Computed values

Task: estimate the r2SCAN+rVV10 result for the reaction N-SiH2Cl* + N → N-SiHCl* + NH (hydrogen abstraction by a radical; following N-H* + SiH2Cl2 → N-SiH2Cl* + HCl; the grafted Si is bonded to one NH of the surface) on β-Si3N4(0001) terminated with 6.0 NH2 and 6.0 NH groups per nm² (1.50 nm² supercell) (remark: charges from the smooth valence density).
Answer: Bader partial charge q of the Si reaction center in the transition state 2.38 e, Bader partial charge q of the H reaction center in the transition state -0.06 e and Bader partial charge q of the N reaction center in the transition state -0.26 e

Q: What does PBEsol give for diffusion of the pair of substitutional P and a vacancy on Ni sites along the (011) twin boundary in MnP-type NiSi (remark: not checked against measurements; a path might leave an antisite behind)?
A: The ΔEm ([100]) is 2.36 eV and the ΔEm ([01-1]) is 1.96 eV.

Task: estimate the r2SCAN with semicore states result for an O atom (bonded to 1 In and 3 Zn at 1.96 to 2.28 Å) in amorphous In-Zn mixed oxide with a molar In-to-Zn ratio of 1:2 (non-defective cell, melt-quench realization 6) (remark: such values missed their lab check; a learned potential made the glass).
Answer: nuclear quadrupole coupling constant C_Q of ¹⁷O -1.29 MHz

Q: What does r²SCAN give for an O vacancy–H complex in the interface region of Al2O3 on the As-terminated (001) surface of In0.5Ga0.5As (1.8 Å into amorphous Al2O3 from interface 1, the upper As-terminated In0.5Ga0.5As(001) face against Al2O3) (remark: one site in one model; not checked against measurements)?
A: The energy change upon passivation, with atoms supplied by or released as H2 molecules and the Fermi energy at the center of the In0.5Ga0.5As bandgap (negative when exothermic) is -0.45 eV.

Task: estimate the DD-r2SCAN result for the (Bi_Ge + C_Ge) complex in Ge-I (total magnetization (μB): 0 for q = +1, 1 for q = 0).
Answer: (+/0) charge transition level above the VBM 0.34 eV and (+/0) charge transition level below the CBM 0.36 eV

Q: What does G0W0@ωB97X-D3(BJ)//ωB97X-D3(BJ) give for gaseous Ti(NEt2)2 (name: bis(diethylamido)titanium) (remark: not checked against measurements)?
A: The EB of occupied level 7 (numbered from the HOMO, degenerate levels grouped) is 12.0 eV, the EB of occupied level 8 (numbered from the HOMO, degenerate levels grouped) is 12.3 eV, the EB of occupied level 9 (numbered from the HOMO, degenerate levels grouped) is 12.9 eV, the EB of occupied level 10 (numbered from the HOMO, degenerate levels grouped) is 13.2 eV, the EB of occupied level 11 (numbered from the HOMO, degenerate levels grouped) is 13.5 eV and the EB of occupied level 12 (numbered from the HOMO, degenerate levels grouped) is 14.2 eV.

Q: What does one-shot HSE06 on r2SCAN+rVV10 orbitals and geometries give for a free-standing (011) film of 4 cation layers cut from polar orthorhombic (Pca21) Hf0.5Zr0.5O2 (polar axis c, Hf and Zr in alternate planes, with 3 H2O taken up on each face and 1 × (H⁺ taken off on the positive face and H⁺ added on the negative face) per 37 Å² cell) (remark: not checked against measurements; some molecules are loosely bound and turn easily; sensitive to the arrangement of H; the k-mesh can miss a band edge)?
A: The χ (P⁻ surface) is 1.50 eV.

Task: estimate the LAK on r2SCAN geometries result for an O atom (bonded to 2 Ga and 1 Zn; 3.59 Å from the defect) at interstitial H (charge -1; as H on metal; nearest metals Zn at 1.7 Å, Ga at 1.7 Å, Zn at 2.8 Å, Ga at 3.1 Å and Ga at 3.1 Å) in amorphous Ga-Zn mixed oxide with a molar Ga-to-Zn ratio of 5:1 (remark: such values missed their lab check; a learned potential made the glass; usually not the lowest form at this charge).
Answer: nuclear quadrupole coupling constant C_Q of ¹⁷O 4.89 MHz

Task: estimate the r²SCAN result for the (Al_Sc + H_i) complex in bixbyite Sc2O3 (q = +1, Sc site (6 × O, 2.12 Å)) (remark: such values missed their lab check).
Answer: O 1s XPS binding energy shift from the pristine host (initial-state approximation, one atom 3.0 Å away from the defect center) 0.14 eV, O 1s XPS binding energy shift from the pristine host (initial-state approximation, one atom 3.2 Å away from the defect center) 0.31 eV, O 1s XPS binding energy shift from the pristine host (initial-state approximation, one atom 3.7 Å away from the defect center) 0.34 eV, O 1s XPS binding energy shift from the pristine host (initial-state approximation, one atom 3.8 Å away from the defect center) 0.37 eV, O 1s XPS binding energy shift from the pristine host (initial-state approximation, one atom 4.3 Å away from the defect center) 0.32 eV and O 1s XPS binding energy shift from the pristine host (initial-state approximation, one atom 4.7 Å away from the defect center) 0.34 eV

Q: What does HISS + transition-state theory with a kT/h prefactor give for an O vacancy near the interface of amorphous ZrO2 on amorphous Al2O3 (0.6 Å into the amorphous ZrO2 from interface 1, total charge 0, reaction: the O vacancy + H2 → 2 H on its cations) (remark: one path at one site in one model; the H2 is bound to the site; an end point may not be fully relaxed; more than one step, with one saddle converged; not checked against measurements)?
A: The log10 of the ZPE-corrected reverse rate constant in s⁻¹ at 125 °C is -3.3 and the log10 of the ZPE-corrected reverse rate constant in s⁻¹ at 400 °C is 3.5.

Q: What does r2SCAN+rVV10 give for the reaction O-Y(MeCp)2* + H2O → O-Y(MeCp)(OH)* + MeCpH (co-reactant's ligand exchange; following O-H* + Y(MeCp)3 → O-Y(MeCp)2* + MeCpH; the grafted Y is bonded to one O and one OH of the surface) on α-cristobalite SiO2(101) with a single-silanol density of 4.9 nm⁻² (1.63 nm² supercell)?
A: The TS bond length of the new Y-O bond is 2.22 angstrom, the TS bond length of the new H-O bond is 1.44 angstrom, the TS bond length of the new H-C bond is 1.27 angstrom, the transition-state O-H bond length, shorter of the two bonds broken is 1.05 angstrom, the transition-state O-H bond length, longer of the two bonds broken is 1.40 angstrom and the Y-C distance at the transition state (a bond that the reaction breaks, shortest of 5) is 2.69 Å.

Q: What does r²SCAN give for a N1 Ta1(11-20) slab (#189) (ε-phase structure, 15.6 Å slab, relaxed in the 1×1 cell, cut between atomic planes 1.58 Å apart, with N outermost on one side and Ta on the other, on the side cut with Ta outermost, for the Ta atom 0.27 Å below the outermost atom) (remark: may depend on the slab's thickness; r2SCAN probably overstates the clean faces' magnetism; the clean faces are a reconstruction, which may need heat to form)?
A: The out-of-plane displacement Δz from the bulk site (positive outward) is 0.28 angstrom, the magnitude of the lateral shift from the unrelaxed bulk position is 1.46 angstrom, the Bader charge is 1.67 e and the nearest Ta–N separation is 2.103 angstrom.

Task: estimate the r2SCAN+rVV10//rev-vdW-DF2 result for Al(C2H5)2(acac) adsorbed on Al/Cu-terminated θ-CuAl2(101) (acac: acetylacetonate) (remark: the same calculation in rev-vdW-DF2 missed its lab check on binding energies).
Answer: harmonic Gibbs free energy of adsorption at 10 Pa and 200 °C 0.20 eV, harmonic Gibbs free energy of adsorption at 10 Pa and 300 °C 0.53 eV and harmonic Gibbs free energy of adsorption at 10 Pa and 400 °C 0.86 eV

Task: estimate the HSE06 result for interstitial H near the interfaces of HfO2 on an interfacial SiO2 layer on Si(110) (0.1 Å into the Si from interface 1, the upper (110) face of Si against SiO2, bonded to 1 O at charge +1, bonded to 1 Si at charge -1) (remark: one site in one model; one charge is only metastable; its rebonding leaves an atom further out short of a bond; its depth differs with its charge; this method missed its lab check).
Answer: defect level (+1/0) above EV of silicon 1.14 eV, distance of the (+1/0) trap level below EC of Si -0.02 eV, (+1/0) charge transition level above the VBM of amorphous SiO2 4.68 eV, trap depth below the conduction band of amorphous SiO2, +1/0 transition 2.79 eV, (+1/0) charge transition level above the VBM of amorphous HfO2 4.00 eV and trap depth below the conduction band of amorphous HfO2, +1/0 transition 1.56 eV

Task: estimate the r2SCAN+rVV10 result for the reaction O(surface) + 2 HF(g) → 2 F(surface) + H2O(g) on rearranged form of fluorinated hexagonal La2O3(0001), with F, after replacing 2.5 O per nm² by 2 F each (1.20 nm² surface cell) (remark: not checked against measurements; a rebuilt layer, which a real surface needn't reach).
Answer: average reaction energy from zero to this coverage -2.36 eV and coverage-averaged reaction energy, 1.7 nm⁻² → this coverage -2.74 eV

Q: What does LAK with a full core hole on r2SCAN geometries give for an O atom (neighbours Zn at 1.94 Å (which has 4 O), In at 2.17 Å (5 O), In at 2.28 Å (5 O), In at 2.33 Å (5 O)) in amorphous In-Zn mixed oxide with a molar In-to-Zn ratio of 2:1 (quenched sample no. 3, free of defects, convolved with a 1 eV broadening function, energies calibrated on the observed peak of ZnO) (remark: not checked against measurements; a learned potential made the glass)?
A: The O K-edge absorption cross section at the 1st of 4 peaks is 0.90 Mb, the σ_abs at O K-edge peak 2 of 4 is 0.79 Mb, the σ_abs at the 3rd of 4 O K-edge peaks is 0.55 Mb and the σ_abs at the 4th of 4 O K-edge maxima is 0.54 Mb.

Task: estimate the r²SCAN result for Si on Zr's site in monoclinic ZrO2 (P21/c) (neutral, Si relaxed off the site).
Answer: Si–O distance (7th nearest O among the neighbors of Si and of its original site) 2.93 angstrom and Si–O stretching force constant for the 7th nearest O among the neighbors of Si and of its initial site -1.3 eV/Å²

Q: What does r2SCAN ΔSCF on r2SCAN+rVV10 geometries give for a Cl atom (bonded to 3 Ir of the surface) of the adsorbed product of the step MoCl5 → MoCl4* + Cl* on bare Ir(111) surface (θ = 0.98 nm⁻²) (remark: not checked against measurements; the product may have lower forms)?
A: The ΔBE(Cl 2p3/2) vs. Cl bonded to H in HCl(g) (adsorbate-free surface work function Φ added) is -3.17 eV, the Cl 2p3/2 BE shift, initial-state part (adsorbate-free surface WF added, reference: Cl bonded to H in gas-phase HCl) is 1.63 eV and the electronic relaxation part of the work-function-corrected chlorine 2p3/2 XPS shift vs. Cl attached to H in HCl vapour (Φ of the adsorbate-free surface added) is -4.80 eV.

Task: estimate the rev-vdW-DF2 result for the reaction CH3NNH* → CH3NN* + H* on Pt(111) (remark: this method missed its lab check).
Answer: Ea from the adsorbed reactant 0.66 eV and apparent activation barrier, referenced to the gas-phase reactant -1.02 eV

Task: estimate the harmonic transition-state theory on RPBE//rev-vdW-DF2 result for the reaction Ni(CH2CHCH2)(Cp)* → Ni(CH2CHCH2)* + (Cp)* on Ni-terminated δ-Ni2Si(100) (axes b < a < c) precovered with 1.9 CH2CHCH2 per nm² (surface cell area 1.05 nm²) (remark: the layer rearranges into a higher form than its reference, and a lower one may exist; may be too fast, as any rise to the separated fragments isn't counted).
Answer: log₁₀ of the reaction probability per gas-surface collision at 300 °C, without blocking by the layer -12.3

Task: estimate the harmonic transition-state theory on r2SCAN+rVV10//rev-vdW-DF2 result for SiH3N(CH3)2* → SiH2N(CH3)2* + H* on O-precovered, Si-terminated tetragonal WSi2(112) (12.9 O/nm²) (surface cell area 1.24 nm²) (remark: the same calculation in rev-vdW-DF2 missed its lab check on clean surfaces' barriers; the surface itself rearranges; may include a further rebuilding of the surface; any barrier to entering the layer is left out; may be too fast, as any rise to the separated fragments isn't counted).
Answer: log₁₀ of the reaction probability per gas-surface collision at 300 °C, without blocking by the layer -4.3

Task: estimate the HISS result for a-In2O3 with interstitial O (mean value over the sites) (remark: a learned potential made the glass; not checked against measurements, and a related check on crystals missed).
Answer: (0/2−) charge transition level below the CBM 1.01 eV

Q: What does r2SCAN+rVV10 with HSE06 band edges give for Fe_Mo in 2H-MoTe2 (Δμi = 0 for all elements, relative to the elemental phases) (remark: not checked against measurements)?
A: The formation energy ΔEf with the Fermi level at the center of the bandgap is 1.93 eV and the ground-state defect charge for EF − EV = Eg/2 is 0.00 e.

Task: estimate the r²SCAN result for an O atom (bonded to 3 Ga; 2.68 Å from the defect) at an O vacancy (charge 0; the missing O was bonded to 1 In and 2 Ga; nearest metals Ga at 1.4 Å, In at 1.9 Å, Ga at 2.2 Å, In at 3.6 Å and Ga at 3.7 Å) in amorphous In-Ga mixed oxide with a molar In-to-Ga ratio of 1:1 (remark: not checked against measurements; a learned potential made the glass; with the core hole its sign may differ).
Answer: O 1s BE shift (initial state only) vs. mean O BE of the defect-free film 0.39 eV and initial-state chemical shift of the O 1s XPS binding energy from the same atom's defect-free value 0.43 eV